{"formula": "Ti₂S₃O₁₂", "sg": "No. 2", "xc": "r2SCAN+U", "effective mass of electrons [mₑ]": 12.00}
{"formula": "Cr₂Ca₃H₁₂", "sg": "No. 164", "xc": "DFT-r2SCAN", "effective mass of electrons [mₑ]": 5.10}
{"formula": "PaAgRbTe₃", "sg": "No. 11", "xc": "r2SCAN+rVV10", "effective mass of electrons [mₑ]": 23.00}
{"formula": "HgSr₂As₂", "sg": "No. 36", "xc": "r2SCAN+rVV10", "effective mass of electrons [mₑ]": 0.12}
{"formula": "trolleite (Al₄P₃O₁₅H₃)", "xc": "DFT-r2SCAN", "effective mass of electrons [mₑ]": 0.48}
{"formula": "Pu₃YK₄O₁₂", "sg": "No. 139", "xc": "DFT-r2SCAN", "effective mass of electrons [mₑ]": 6.00}
{"formula": "Fr₂SnN₆H₁₂", "sg": "No. 147", "xc": "DFT-r2SCAN", "effective mass of electrons [mₑ]": 0.35}
{"formula": "VO2(M2)", "sg": "C2/m", "xc": "r2SCAN+U", "effective mass of electrons [mₑ]": 1.10}
{"formula": "ZnCs₂Br₄", "sg": "No. 11", "xc": "r2SCAN+rVV10", "effective mass of electrons [mₑ]": 0.40}
{"formula": "NaRa₄CuO₁₀C₂", "sg": "No. 121", "xc": "DFT-r2SCAN", "effective mass of electrons [mₑ]": 1.40}
{"formula": "Mn2P2O7", "sg": "P21/c", "xc": "r2SCAN+U", "effective mass of electrons [mₑ]": 0.49}
{"formula": "LiNaO", "sg": "No. 129", "xc": "DFT-r2SCAN", "effective mass of electrons [mₑ]": 0.54}
{"formula": "CrInSr₃O₆", "sg": "No. 167", "xc": "r2SCAN+U", "effective mass of electrons [mₑ]": 0.45}
{"formula": "ScAgKCl₅", "sg": "No. 15", "xc": "r2SCAN+rVV10", "effective mass of electrons [mₑ]": 2.00}
{"formula": "MoFeLaCaO₆", "sg": "No. 7", "xc": "r2SCAN+U", "effective mass of electrons [mₑ]": 4.70}
{"formula": "Na8P8O24·6H2O", "sg": "P-1", "xc": "DFT-r2SCAN", "effective mass of electrons [mₑ]": 0.61}